1. alpha-quartz SiO2 in P3221, trigonal, vacancy-S pair (VSi–SO), charge state 0, C1 symmetry: r²SCAN (remark: the defect's name may not fit its relaxed structure) average distance between the defect S atom and 2 neighboring O atoms 1.609 Å, net μ_spin 0 μ_B